YBi7Mo4O24 (P1), (1-11) surface / r2SCAN / γ$_{surf}$ 0.58 J m-2
(10$\bar{1}$4) SrSi(BO$_3$)$_2$ surface (R$\bar{3}$, rhombohedral) / r2SCAN / E$_{vac}$ − E$_{VBM}$ 6.60 eV
SnAs$_2$Te$_4$ (R$\bar{3}$m, rhombohedral) / r2SCAN+rVV10 / ΔE$_f$ -0.06 eV/atom
ZnInSbTe (Cc, monoclinic) / G0W0 with spin-orbit coupling / computed band-gap energy 0.94 eV
YMgIn$_3$SnN$_6$ (P2$_1$, monoclinic) / r2SCAN / density 5.92 g/cc / decomposition energy (negative if stable) 52 meV atom⁻¹ / cohesive energy (E$_{coh}$) 4.24 eV/atom
Re3Ni (P63/mmc), (10-10) surface, no spin / r2SCAN / work function φ 4.90 eV
In$_6$MoO$_{12}$ (R3, rhombohedral) / r2SCAN / ΔE$_f$ -1.81 eV/atom
(101) Fe$_4$Ni$_3$Cu surface (I4/mmm, tetragonal) / r2SCAN / γ$_{surf}$ 2.26 J m-2
CsRhTe$_2$ (P6$_3$/mmc, hexagonal), temperature: 600, bands: hse06, doping: 21 / Boltzmann transport at a constant relaxation time (r2SCAN's bands fitted to HSE06's, with spin-orbit coupling) / thermopower at 600 K for electron doping of 10²¹ cm⁻³ within the constant scattering time approximation -93 μV/K / conductivity effective mass m*$_c$ at 600 K for an electron concentration of 10²¹ cm⁻³ 0.57 m0 / Fermi surface complexity factor at an electron concentration of 10²¹ cm⁻³ and 600 K 5.0 / doping-optimized n-type power factor at 600 K for a 10 fs scattering time 47.6 μW/(cm K²) / maximum n-type power factor along the best axis at 600 K (τ = 10 fs) 57.3 μW/(cm K²) / thermoelectric power factor (PF) anisotropy ratio, best/worst axis, with electron doping optimized for the best axis (T = 600 K) 2.0
BaSrTiSnO6 (F-43m), (211) surface / r2SCAN / γ$_{surf}$ 1.30 J m-2
Sr$_2$Hf$_3$O$_8$ (C2/m, monoclinic) / r2SCAN / total magnetic moment per atom 0.00 Bohr magnetons per atom
K3Pb5ThF17 (potassium lead thorium fluoride) (#1) / r2SCAN (remark: with a line 79% as strong at 457 cm⁻¹) / dominant Raman peak position (shifts > 50 cm⁻¹) 287 cm^-1
scandium aluminate (C2/m, monoclinic), temperature: 300, grain: 1 / r2SCAN / lattice thermal conductivity κ$_L$ in the c direction at 300 K from the phonon BTE with the r2SCAN functional 23.93 W m-1 K-1
(11$\bar{2}$2) LaIr$_3$B$_2$ surface (P6/mmm, hexagonal) / r2SCAN / γ$_{surf}$ 1.63 J m-2
ZrSnSi$_2$Se$_6$ (C2, monoclinic) / HSE06 / computed band-gap energy 1.48 eV
Pt3Hf3Re8Se12S16 (P-1) / vdW-DF-cx / cell volume per atom 20.9 Å³ per atom